First-principles data

tetragonal Y2O2Te (I4/mmm), under biaxial strain of +2% in the (110) plane by GGA-PBEsol → lowest optical phonon at the zone centre (negative if imaginary) 52.46 cm⁻¹, mean electronic relative permittivity 7.187, long-wavelength refractive index (mean over directions) 2.681
tetragonal NbTl2O3F (I4mm), [100] axis strained uniaxially by -1.5% by SCAN+rVV10 (remark: doubtful) → mean electron effective mass 0.48 m_e
cubic Re3Ir (Pm-3m) by GGA-PBEsol (remark: doubtful) → density of states within about 0.2 eV of the Fermi level 0.681 states/eV per atom, mean Fermi velocity 5.567 10⁵ m/s
tetragonal TiHfSi (P4/nmm) by r²SCAN → lattice constant a 3.759 Å, lattice constant c 7.260 Å, density 8.239 g/cm³, mean distance to the nearest neighbour 2.692 Å